First-principles data

Formula & Space group & System & Theory & 50% thermal conductivity accumulation frequency [cm⁻¹] & 90% thermal conductivity accumulation frequency [cm⁻¹] \\
\hline
CdSiN$_2$ & No. 33 & 600 K & r2SCAN & 60 & 280 \\
ordered WSe$_{0.5}$S$_{1.5}$ & No. 187 & 300 K & r²SCAN+rVV10 & 97 & 140 \\
lanthanum yttrium oxide La$_3$YO$_6$ & No. 148 & 600 K & r2SCAN & 48 & 118 \\
strontium gallium nitride Sr$_3$GaN$_3$ & No. 176 & 600 K & r2SCAN & 54 & 125 \\
La$_2$Zr$_2$O$_5$S$_2$ & No. 139 & 600 K & r2SCAN & 62 & 262 \\
BiNi$_2$BP$_2$O$_{10}$ & No. 11 & 600 K & r²SCAN+U & 52 & 285 \\
magnesium aluminum chromium sulfide MgAlCrS$_4$ & No. 74 & 300 K & r2SCAN & 67 & 197 \\
LaAsO4 & I41/a & at 600 K & r2SCAN & 69 & 216 \\
ZnP & P-1 & at 300 K & r2SCAN & 57 & 133 \\
Li$_2$PdP$_2$O$_7$ & No. 74 & 600 K & r2SCAN & 58 & 233 \\
HfZrSi2O8 & I-4m2 & at 300 K & r2SCAN & 87 & 239 \\
AsP$_3$ & No. 6 & 300 K & r²SCAN+rVV10 & 99 & 205 \\
ordered ZnSe$_{0.25}$S$_{0.75}$ & No. 215 & 300 K & r2SCAN & 45 & 84 \\
barium manganese oxide BaMn$_2$O$_3$ & No. 71 & 300 K & r²SCAN+U & 60 & 251 \\
GeVO$_4$ & No. 109 & 300 K & r²SCAN+U & 105 & 276 \\
M-type LuTaO$_4$ & No. 15 & 600 K & r2SCAN & 69 & 389 \\
calcium iron fluoride CaFeF$_4$ & No. 15 & 300 K & r²SCAN+U & 68 & 231 \\
SrSi$_2$O$_5$ & No. 64 & 600 K & r2SCAN & 97 & 526 \\
GeSi & Pmma & at 600 K & r2SCAN & 67 & 158 \\
ordered Mg$_{0.2}$Cd$_{0.8}$O & No. 82 & 300 K & r2SCAN & 39 & 73 \\
chalcopyrite AgGaSe$_2$ & - & 300 K & r²SCAN+rVV10 & 38 & 104 \\
NiGa(BO$_3$)$_2$ & No. 2 & 600 K & r²SCAN+U & 117 & 302 \\
SrMn$_3$(P$_2$O$_7$)$_2$ & No. 14 & 600 K & r²SCAN+U & 58 & 191 \\
BaAl2S4 & P4/nbm & at 600 K & r²SCAN+rVV10 & 118 & 266 \\